{"formula": "ZnBe₂MgSe₃S", "sg": "Cm", "xc": "DFT-r2SCAN", "me* [m_0]": 0.36}
{"formula": "SrZrP2O8", "sg": "P-3", "xc": "DFT-HSE06", "me* [m_0]": 0.80}